First-principles data

Cs2GeMg4Sb2 (I4/mmm); r²SCAN; shear modulus: 18 GPa; Young's modulus: 42 GPa
CeAl2C2 (P-3m1); r²SCAN; density: 5.42 g/cm³; energy above competing phases: -20 meV/atom; cohesive energy: 5.67 eV/atom; states at Fermi level: 0.43 per eV per atom